First-principles data

compound	space group	case	functional	mean lattice constant a (of the host's cell) [Å]
W	Im-3m	ordered Li-for-W substitution (1 per 16 W sites), neutral W$_{15}$Li supercell, space group Pm-3m	DFT-r2SCAN	3.154